Simulation summary

When an ordered monolayer of the thiol C11H25NS (R-SH → RS* + ½ H2, R = 11-aminoundecyl) on bare Au(111) is calculated with optB88-vdW on rev-vdW-DF2 geometries (remark: this kind of calculation missed its lab check; without the metal adatoms that real thiolates bind; without the herringbone reconstruction), the SAM packing density with the lowest energy per adsorbate (3.92 vs 4.58 vs 5.49) is 4.58 molecules/nm². When orthorhombic Mo2IrB2 (space group Pnnm) (r2SCAN-relaxed structure, c < a < b) is calculated with r²SCAN+SOC, the G/A (ballistic) across (111) is 0.429 ×10¹⁵ S/m². When a freestanding anatase (I41/amd) TiO2 (100) slab with 8 cation layers (2×1 lateral supercell (A = 72 Å²), top and bottom surfaces each carrying 7 H2O) is calculated with one-shot HSE06 on r²SCAN+rVV10 orbitals and geometries (remark: not checked against measurements; some molecules are loosely bound and turn easily; sensitive to the arrangement of H; the k-mesh can miss a band edge), the energy from the valence band maximum to the vacuum level (average of both surfaces) is 7.33 eV. We ran r²SCAN+rVV10 on the reaction PH3(g) → PH2* + H* (dissociative adsorption) at the two atoms of one dimer (bare Ge and bare Ge) on clean Ge(001)-2x1 with its in-plane lattice constant changed by −1.5% (in-plane supercell area 2.48 nm²) (remark: not checked against measurements) and found that its ΔE_ads before reaction (negative if bound) is -1.05 eV and its reaction energy from separated reactants to product is -1.56 eV.